[DFT (r2SCAN)] Ti2TaNbAl10Hg2 (P4mm), middle pair: shortest Hg···Hg pair distance d_min = 5.175 Å